DFT results

| Crystal | System | Method | Remark | Result |
|---|---|---|---|---|
| one Se atom on free-standing graphene with a divacancy whose 4 rim atoms each carry one H | where it lands | r²SCAN+rVV10 | - | distance d from the membrane midplane 2.24 angstrom; QTAIM charge of Se -0.03 e; magnetic moment on Se within the projector augmented-wave sphere 0.00 μB; closest Se···C contact distance between guest and sheet 2.02 angstrom; largest sheet-atom displacement 0.33 angstrom; total m$_{spin}$ 0.00 μB |
| a-InGaZnO$_4$ with 6.9 surface OH sites per nm² | band of the O-H stretch of OH bonded to Ga (one mode per cell) at the reacting site before the step O-H* + O-ZnEt* → (O)2Zn* + C2H6 (earlier: ZnEt2 binds at O-H and loses Et as C2H6), 1.2 nm² cell | rev-vdW-DF2 | such values missed their lab check in r2SCAN+rVV10; one small patch, and a learned potential made the glass | harmonic normal-mode frequency 3671 cm-1 |